compound, symmetry, system, method, density of states within about 0.4 eV of the Fermi energy [states/eV per atom]
NiZn3Zr4, "P4/mmm, #123", "Hg-for-Zn substitution (Hg(Zn)) (site 2 of 2), substitution level 1/12", WC, 0.828
RhRuSi2Sr2, "P-4m2, #115", -, HLE17, 0.525